crystal & symmetry & method & wavenumber shift per unit pressure of the highest-lying mode [cm-1/GPa] & γi of the highest-frequency mode & minimum mode Grüneisen parameter for frequencies at or above 50 cm-1 & volumetric elastic modulus [GPa] \\
\hline
ZnMoN2 (zinc molybdenum nitride) & #186 & DFT (r2SCAN) & 4.8 & 1.40 & -3.1 & 253 \\
potassium hexafluoroarsenate & #148 & DFT (r2SCAN) & 4.5 & 0.14 & -0.01 & 21 \\
eta-carbide W3Mn3C & - & DFT (r2SCAN) & 4.2 & 1.22 & 0.2 & 207 \\
Mn5CrO8 & C2/m & r2SCAN+U & 4.1 & 1.02 & -0.5 & 160 \\